Within HSE06, a nearest-neighbor Fe_Ga–Sn_Ga pair in wurtzite GaN (charge +1, spin 5/2, about Cs symmetry, nucleus: Ga with 4 N at 1.92 to 1.97 Å, 3.23 Å from the atom with the most spin, mean of 2 alike) (remark: the isotropic part lacks core polarization) is found to have a gallium-69 hyperfine parameter along the principal axis of weakest coupling of 5.55 MHz, a gallium-69 hyperfine parameter along the principal axis of second-strongest coupling of 6.27 MHz and a ⁶⁹Ga A-tensor eigenvalue of largest magnitude of 9.12 MHz.